DFT results

Q: What does PET-OMat-S (machine-learned potential) give for monoclinic ZnCd3Se2S2 [#6]?
A: The energy of mixing from Zn2SeS and Cd2SeS in the Pmn21 structure is 17.55 meV/atom.

Q: What does Stillinger-Weber (force field) give for monoclinic ZnCdSeS [#6]?
A: The energy of mixing from Zn2SeS and Cd2SeS in the Pmn21 structure is 11.74 meV/atom.